DFT results

amorphous InGaZnO4, 12 non-hydroxyl O atoms (those within 4 Å of the defect) at interstitial H (charge -1; as a hydroxyl; nearest metals Ga at 2.4 Å, Ga at 2.6 Å, Zn at 2.9 Å, In at 2.9 Å and Zn at 3.0 Å) by r2SCAN (remark: not checked against measurements; a learned potential made the glass; it may ionize in a larger cell; metals trap two of the electrons, and in HSE06 such forms are almost never as stable as charge +1; includes a lasting rearrangement of the glass; without the cell's charged background, about 0.2 eV higher per unit of positive charge) => site-averaged initial-state O 1s CLBE shift relative to the same sites without the defect -0.09 eV